compound	symmetry	system	theory	remark	E_form (E_F at midgap) [eV]	preferred defect charge q with the electron chemical potential at mid-gap [e]
Ga3AlP4	P-43m	Ru on Ga's site, an ordered alloy, with the pure elements as reservoirs	r2SCAN with HSE06 band edges	not checked against measurements	2.02	0.00